Computed values

elemental manganese in #229; DFT-PBE (remark: not the ground state); density of states within about 0.2 eV of the Fermi level 2.065 states/eV per atom; mean Fermi velocity 2.571 10⁵ m/s; spin polarisation near the Fermi level 55.95 %; shear modulus (Hill average) 57.45 GPa; Young's modulus (Hill average) 159.7 GPa; elastic constant C11 258.0 GPa; vs experiment: Mn (I-43m): shear modulus 76.52 GPa (298 K), Young's modulus 200 GPa (293 K)
Ni2MnGa in Fm-3m; DFT-PBE; density of states within about 0.2 eV of the Fermi level 0.686 states/eV per atom; mean Fermi velocity 4.222 10⁵ m/s; spin polarisation near the Fermi level -32.74 %; largest spin moment on one atom 3.399 μB; vs experiment: ordered moment 3.05 μB (for Mn, 220 K, powder neutron diffraction)
AlBSb2 in #160, biaxial ε∥ = +2.25%, (0001) plane; DFT-r2SCAN (remark: doubtful: the average over energy may be far from the value at the Fermi level itself, and can even change the other way); density of states within about 0.2 eV of the Fermi level 0.025 states/eV per atom
tetrairon mononitride in #215; AM05; density of states within about 0.2 eV of the Fermi level 1.300 states/eV per atom; spin polarisation near the Fermi level -42.77 %; largest spin moment on one atom 2.160 μB; vs experiment: Fe4N (E2_1 cubic, Pm-3m): ordered moment 2.01 μB (for Fe, 3c site)
D022 vanadium trialuminide, biaxial ε∥ = +2.4%, (001) plane; DFT-PBEsol; density of states within about 0.2 eV of the Fermi level 0.267 states/eV per atom; mean Fermi velocity 1.905 10⁵ m/s; energy relative to the unstrained cell 15.30 meV/atom; mean in-plane stress, positive in tension 6.783 GPa
Hf4TiCN4 in #160, biaxial ε∥ = -4.5%, (0001) plane; DFT-PBEsol; density of states within about 0.2 eV of the Fermi level 0.276 states/eV per atom; energy relative to the unstrained cell 78.59 meV/atom; mean in-plane stress, positive in tension -26.66 GPa
NbWMo2 in Pm, +3% biaxial strain in the (001) plane; DFT (LDA); density of states within about 0.2 eV of the Fermi level 0.456 states/eV per atom
Nb2Ru3Co3 in #115, [100] axis strained uniaxially by +1%; RPBE; density of states within about 0.2 eV of the Fermi level 1.072 states/eV per atom
GePbCSn in #25; r2SCAN+rVV10; density of states within about 0.2 eV of the Fermi level 0.318 states/eV per atom; mean Fermi velocity 6.675 10⁵ m/s
Sr2TiNbO6 in #123, biaxial ε∥ = -1%, (001) plane; DFT-PBE; density of states within about 0.2 eV of the Fermi level 0.199 states/eV per atom; energy relative to the unstrained cell 3.234 meV/atom; mean in-plane stress, positive in tension -3.935 GPa
BePbN2 in #187; DFT (LDA) (remark: doubtful); density of states within about 0.2 eV of the Fermi level 0.275 states/eV per atom
AgIn2 in R3m; revPBE; density of states within about 0.2 eV of the Fermi level 0.425 states/eV per atom
Pd5NiGe3 in #38, [010] axis strained uniaxially by +3.6%; DFT-PBEsol; density of states within about 0.2 eV of the Fermi level 0.242 states/eV per atom; energy relative to the unstrained cell 5.462 meV/atom; uniaxial stress, positive in tension 3.255 GPa
GeCdSeTe in #187, cell parameters taken from GeZnSeTe; DFT (LDA); density of states within about 0.2 eV of the Fermi level 0.582 states/eV per atom
L12 NbCo3; DFT (LDA); density of states within about 0.2 eV of the Fermi level 1.003 states/eV per atom; mean Fermi velocity 2.675 10⁵ m/s
ZrTiSe4, freestanding sheet, biaxial strain ε∥ = +1%; DFT-PBE (remark: doubtful); density of states within about 0.2 eV of the Fermi level 0.142 states/eV per atom